r2SCAN + a Boltzmann size-effect model predicts that fluorite-type CoSi₂ ((111) top surface, current along [10-1], single crystal with fully diffuse surfaces) (remark: not checked against measurements; its bulk resistivity comes from a calculation that missed its lab check) has a resistivity of a 5 nm wide square wire at 295 K of 28.7 μΩ·cm, a resistivity of a 10 nm wide square wire at 295 K of 18.4 μΩ·cm and a resistivity of a 20 nm wide square wire at 295 K of 13.3 μΩ·cm.

r2SCAN + a Boltzmann size-effect model gives phi-AgIn₂ (space group No. 140) ((001) top surface, current along [100], single crystal with fully diffuse surfaces) (remark: not checked against measurements; its bulk resistivity comes from a calculation that missed its lab check) a resistivity of a 5 nm wide square wire at 295 K of 35.1 μΩ·cm, a resistivity of a 10 nm wide square wire at 295 K of 23.5 μΩ·cm and a resistivity of a 20 nm wide square wire at 295 K of 17.8 μΩ·cm.